{"compound": "an O vacancy near the interface of Al2O3 on Si(001)", "system": "6.7 Å into the amorphous Al2O3 from interface 1, the upper (001) face of Si against Al2O3, total charge +1, reaction: H in the O vacancy → the vacancy + H on a nearby anion", "method": "HISS", "remark": "one path at one site in one model; not checked against measurements", "E_a,fwd [eV]": 2.57, "reverse energy barrier [eV]": 0.42, "energy of reaction (final minus initial state) [eV]": 2.15}
{"compound": "single oxygen vacancy near the interface between (100)-oriented orthorhombic HfO2 and the amorphous SiO2 beneath it", "system": "1.9 Å into the amorphous SiO2 from interface 1, total charge 0, reaction: Si-Si + H2 → Si-H + H-Si", "method": "HISS", "remark": "one path at one site in one model; may include a change elsewhere in the stack; not checked against measurements", "E_a,fwd [eV]": 2.55}
{"compound": "a Ge dangling bond (backed by three Si) near the interface of SiO2 on relaxed Si0.75Ge0.25(001)", "system": "0.5 Å into the Si0.75Ge0.25 from interface 2, total charge 0, reaction: Ge• + H2O → Ge-OH + H", "method": "HSE06 hybrid DFT", "remark": "one path at one site in one model; the released atom ends up bonded, not free; not checked against measurements", "E_a,fwd [eV]": 1.92}
{"compound": "an O dangling bond (backed by two Hf) near the interface of amorphous HfO2 on monolayer MoS2", "system": "1.2 Å into the amorphous HfO2 from interface 1, total charge 0, reaction: O-H + H′2 → O-H′ + HH′", "method": "HISS", "remark": "one path at one site in one model; not checked against measurements", "E_a,fwd [eV]": 1.42, "reverse energy barrier [eV]": 1.42, "energy of reaction (final minus initial state) [eV]": 0.00}